{"formula": "an adatom of Ti on the Se face on free-standing monolayer WSSe (Janus 2H)", "xc": "dielectric-dependent range-separated hybrid r2SCAN", "remark": "a charge is only barely stable", "most positive thermodynamically stable charge [e]": 2, "most negative thermodynamically stable charge [e]": -1}
{"formula": "GaN (P63mc) at a doping level of 1.2×10²¹ cm⁻³ (2.78% substitution of N by O)", "case": "periodic neutral impurities, r2SCAN lattice of the undoped host, spin-orbit coupling neglected", "xc": "HSE06 on r2SCAN geometries", "remark": "not checked against measurements", "number of conduction-band electrons per donor": 1, "calculated band gap Eg of the undoped host [eV]": 3.199}
{"formula": "monoclinic (P21/c) ZrO2 with Ga on 12.5% of the cation sites and Nb on 12.5% of the cation sites", "case": "stress-free, one quasi-random Zr24Ga4Nb4O64 cell", "xc": "DFT-LDA", "remark": "not checked against measurements", "calculated band gap (counting any defect levels) [eV]": 2.9}
{"formula": "gas-phase DEA process e⁻ + Al(NCO) → Al + NCO⁻", "xc": "B2GP-PLYP-D3(BJ)//ωB97X-D3(BJ)", "remark": "not checked against measurements", "thermodynamic threshold energy at 0 K [eV]": 1.79}
{"formula": "gas-phase dissociative ionization e⁻ + NiCp2 → NiCp⁺ + Cp + 2 e⁻", "xc": "B2GP-PLYP-D3(BJ)//ωB97X-D3(BJ)", "remark": "not checked against measurements", "thermodynamic threshold energy at 0 K [eV]": 10.41}
{"formula": "AlN(10-10), with one F on each top Al and one H on each top N, after adsorbing 1.1 HF per nm²", "case": "removal of one surface atom as NH3(g), 0.93 nm² cell", "xc": "rev-vdW-DF2//r2SCAN+rVV10", "remark": "not checked against measurements; an upper bound", "E_rem, lowest value among the sites found, any ligands sourced from the surface [eV]": 2.29}
{"formula": "B4 GaN with 2.08% cation deficiency and 2.08% nitrogen deficiency in the form of charge-compensating vacancies", "case": "fully relaxed Ga47N47 supercell, single-domain", "xc": "DFT-LDA", "remark": "not checked against measurements; the gap is narrow, which makes responses unsure", "piezoelectric coefficient e33 [C/m²]": 0.77, "piezoelectric coefficient e31 [C/m²]": -0.52, "piezoelectric coefficient e15 [C/m²]": -0.33, "effective e31 of a clamped film [C/m²]": -0.72}
{"formula": "gaseous CI", "case": "name: iodomethylidyne radical", "xc": "ωB97M-V//ωB97X-D3(BJ)", "contribution of carbon 2p atomic orbitals to the molecular orbital holding the excess electron in the relaxed anion [%]": 84, "contribution of iodine 5p atomic orbitals to the molecular orbital holding the excess electron in the relaxed anion [%]": 14, "rms radius of the anion orbital holding the extra electron after geometry relaxation [Å]": 1.6}
{"formula": "gas-phase reaction Al(iBu)3 → Al(iBu)2 + iBu", "xc": "PBE0-D3(BJ)", "remark": "not checked against measurements", "bond dissociation enthalpy at 298 K [kJ/mol]": 314.0, "entropy change of the reaction at 298 K and 1 bar [J/(mol K)]": 217}
{"formula": "GaF3(01-12) with an extra GaF3 formula unit", "case": "reaction GaCl* + F* + HCl(g) → GaCl2* + HF(g) at the added Ga atom (originally bonded to 6 F), surface area of 2.01 nm² per cell", "xc": "HSE06-D3(BJ)//r2SCAN+rVV10", "remark": "not checked against measurements", "reaction energy of the ligand's uptake [eV]": -0.26}
{"formula": "amorphous In-Ga-Zn oxide (In:Ga:Zn = 1:2:1)", "case": "Zn atom (bonded to 4 O at 1.90 to 2.01 Å), defect-free, quenched sample 1", "xc": "r2SCAN meta-GGA", "remark": "such values missed their lab check; a learned potential made the glass", "QCC C_Q for Zn-67 [MHz]": 17.0, "ηQ": 0.69}
{"formula": "H/Si(110) surface, H-covered everywhere but the reaction site", "case": "reaction BH3(g) → BH2* + H* (dissociative adsorption) at two bonded surface atoms (bare Si and bare Si), A = 1.25 nm² per surface cell", "xc": "HSE06-D3(BJ)//r2SCAN+rVV10 with a CCSD(T) cluster correction", "remark": "not checked against measurements", "product energy referenced to the separated reactants [eV]": -2.10}
{"formula": "the transition state in the aqueous oxidation of the Ge-H bond of GeH(GeH3)2-H (a cluster model of germanium) by H2O2", "case": "3 further explicit waters, etchant at 1 mol/L, one-step oxidation; at this point: Ge-O forms, H-O forms, Ge-H breaks, O-O breaks and 4 H transfers", "xc": "B3LYP-D4/C-PCM", "d(Ge–H) for the bond to the leaving group [Å]": 1.670, "imaginary frequency magnitude [cm⁻¹]": 868, "forming Ge–O bond distance [Å]": 2.954, "angle between the forming bond and the leaving-group bond [°]": 9}
{"formula": "Cp overlayer on the mixed Ni/Si-terminated (111) face of NiSi", "case": "in-plane cell area 1.54 nm²", "xc": "rev-vdW-DF2", "remark": "a forced packing, past saturation", "Φ(θ = 4.5 nm⁻²) [eV]": 3.90, "mean Bader charge per adsorbate at 4.5 per nm² [e]": -1.23, "Φ(θ = 5.2 nm⁻²) [eV]": 3.89, "mean Bader charge per adsorbate at 5.2 per nm² [e]": -1.12}
{"formula": "a-InGaZnO4 (cooling rate 3 K/ps)", "case": "O atom (bonded to 1 In, 1 Ga and 1 Zn; to 1 In, 1 Ga and 2 Zn without the defect; 3.39 Å from the defect) at an O vacancy (charge 0; the missing O was bonded to 1 In, 1 Ga and 2 Zn; nearest metals Zn at 1.7 Å, Ga at 1.8 Å, Zn at 2.3 Å, In at 2.4 Å and Zn at 2.9 Å)", "xc": "HSE06 on r2SCAN geometries", "remark": "such values missed their lab check; a learned potential made the glass", "¹⁷O quadrupolar coupling constant C_Q [MHz]": 4.74}
{"formula": "aqueous equilibrium [TaO(OH)4(H2O)]⁻ + C3H4O4 ⇌ [TaO(C3H2O4)(OH)2(H2O)]⁻ + 2 H2O", "case": "ligand, in any protonation state: malonate", "xc": "r2SCAN-D4/SMD//B3LYP-D4 with 12 explicit outer waters", "remark": "not checked against measurements, and ωB97M-V/SMD's mean absolute error on binding constants is 1.8 log units", "logarithmic equilibrium constant log K at 25 °C": 9.4}